[optB88-vdW] Ru2CuAl6 in C2/m: density of states N(E) averaged over approximately E_F ± 0.2 eV = 0.212 states/eV per atom